DFT results

Crystal & Case & Method & Remark & Vertical -1-to-0 level measured from the valence band maximum of 4H-SiC [eV] & Franck-Condon relaxation energy in charge state 0 after the vertical transition from -1 [eV] & Total mass-weighted displacement, 0/-1 [amu^½ Å] \\
\hline
interstitial O defect in the near-interface region of a SiO$_2$/4H-SiC(11$\bar{2}$0) stack & in 4H-SiC at 7.4 Å from interface 2, charge-dependent bonding: 1 C + 1 Si (0), 4 Si (-2) & HSE06 & one site in one model; one charge is only metastable; this method missed its lab check & 3.21 & 0.31 & 0.9 \\